Relaxed structures from a DFT study of the gas-phase protolysis MoCl3F + HF → MoCl2F2 + HCl

They can include metastable forms and fragments. Learned potentials proposed many of the starting structures.

A free molecule (3 Cl, 1 F and 1 Mo atoms, singlet), relaxed in ωB97X-D3(BJ):
5
pbc="F F F"
Mo -0.146 0.001 -0.041
Cl 0.502 -1.969 0.767
Cl 0.323 1.464 1.569
Cl 1.222 0.477 -1.731
F -1.901 0.026 -0.564

The reactants' complex (3 Cl, 2 F, 1 H and 1 Mo atoms, triplet), relaxed in ωB97X-D3(BJ):
7
pbc="F F F"
Mo -0.205 0.176 0.528
Cl -0.233 1.351 2.434
Cl 1.922 0.607 -0.124
Cl -1.714 1.331 -0.642
F -0.647 -1.511 1.091
F 0.009 -1.109 -1.503
H 0.868 -0.845 -1.783
